Simulation summary

Crystal & Space group & System & Method & Remark & Result & measured \\
\hline
CsNaH2 & Cmce & - & r²SCAN & - & shear modulus μ 5 GPa; modulus of elasticity in tension 13 GPa & - \\
AsBa₂Cl & Fd3̄m, #227 & - & r²SCAN+rVV10 & - & mass density 4.43 g cm⁻³; decomposition energy ΔEd (compound minus competing phases) -14 meV atom⁻¹; cohesive energy per atom 4.24 eV per atom & - \\
Li₂O₃Ti & Cc, #9 & - & PBE & - & computed bandgap 4.1 eV & - \\
NiP₂ & P1̄, #2 & - & r²SCAN & - & mass density 4.64 g cm⁻³; decomposition energy ΔEd (compound minus competing phases) 120 meV atom⁻¹; cohesive energy per atom 4.12 eV per atom; electronic density of states at the Fermi level N(EF) 0.21 per eV per atom & NiP2 (C2/c): density = 4.62 g/cm³ \\
Na2ReCl6 & Fm-3m & - & r²SCAN+rVV10 & - & computed bandgap 1.5 eV & - \\
HfNO₃Ta & P2₁, #4 & - & r²SCAN & - & mean atomic volume 11 Å³/atom & - \\
CoGa₅Lu & P4/mmm, #123 & - & PBEsol & - & formation energy -0.5 eV per atom & - \\
Ag₂CsNaTe₂ & P6̄m2, #187 & gap: HSE06, wavelength: 589, thickness: 500 & r²SCAN+rVV10 with independent particles and HSE06's gap, where absorption reaches 1 per μm & - & photon energy at which the absorption coefficient reaches 1 μm⁻¹ 1.31 eV & - \\
C₇Os₂W₈ & R3̄m, #166 & - & r²SCAN & - & magnetic moment 0.0 μ_B/atom & - \\
Mn5Pt4Sb4 & P-43m & - & PBE & - & magnetic moment 1.0 μ_B/atom & - \\
KCu2P & R-3m & - & HSE06 & - & computed smallest direct gap 2.18 eV; mass density 3.16 g cm⁻³; decomposition energy ΔEd (compound minus competing phases) 19 meV atom⁻¹ & - \\
TlYb₃ & Pm3̄m, #221 & - & r²SCAN & - & max. atomic moment 0.19 μB; magnetization 0.07 T; magnitude of the spin polarization at the Fermi level 67 %; lowest energy among non-FM spin configurations, referenced to FM 4 meV per magnetic atom & - \\
HoLiSe₂ & R3̄m, #166 & - & HSE06 & 4f levels left out & computed bandgap 2.4 eV & - \\
trirutile F₆LiV₂ & - & - & r²SCAN+rVV10 & - & mass density 3.74 g cm⁻³; cohesive energy per atom 5.12 eV per atom; electronic density of states at the Fermi level N(EF) 0.30 per eV per atom & - \\
K2Tl2Al3F13 & P21/m & - & r²SCAN+rVV10 & - & K0 34 GPa & - \\
CoNiSe₂ & P3̄m1, #164 & - & PBE & - & magnetic moment 0.0 μ_B/atom & - \\
BaEuSi4 & P-3m1 & - & r²SCAN & - & K0 59 GPa & - \\
Br₆Ni₂Y & P3̄1m, #162 & - & r²SCAN+rVV10 & - & mass density 4.82 g cm⁻³; decomposition energy ΔEd (compound minus competing phases) 120 meV atom⁻¹; cohesive energy per atom 3.74 eV per atom; electronic density of states at the Fermi level N(EF) 0.95 per eV per atom & - \\
AsKTc & P4/nmm, #129 & - & r²SCAN+rVV10 & - & mass density 5.04 g cm⁻³; decomposition energy ΔEd (compound minus competing phases) 89 meV atom⁻¹; cohesive energy per atom 3.85 eV per atom; electronic density of states at the Fermi level N(EF) 0.32 per eV per atom & - \\
Al₃Co₃MnNi & R3̄m, #166 & - & PBE & - & max. atomic moment 2.84 μB; magnetization 0.61 T; magnitude of the spin polarization at the Fermi level 74 %; lowest energy among non-FM spin configurations, referenced to FM 38 meV per magnetic atom & - \\
PRuV & P6̄2m, #189 & - & r²SCAN & - & mass density 7.66 g cm⁻³; decomposition energy ΔEd (compound minus competing phases) 27 meV atom⁻¹; cohesive energy per atom 5.56 eV per atom; electronic density of states at the Fermi level N(EF) 0.58 per eV per atom & - \\
CuNi₃Rh₄ & P4̄m2, #115 & - & PBE & - & computed bandgap 0.0 eV & - \\
H₆I₂N₂Ni & Imm2, #44 & - & r²SCAN+rVV10 & - & computed bandgap 1.8 eV & - \\
CsLi₃S₄Ti & R3m, #160 & - & r²SCANh & - & computed smallest direct gap 4.09 eV; mass density 2.25 g cm⁻³; decomposition energy ΔEd (compound minus competing phases) 41 meV atom⁻¹ & - \\